At the vdW-DF level, W$_{3}$SeS$_{4}$Te (space group Cm) (remark: doubtful: it includes the strain energy of another functional's geometry) shows an E$_{mix}$ (ref. W$_{3}$Se$_{5}$Te and W$_{3}$S$_{5}$Te, both Cm) of -6.893 meV atom⁻¹.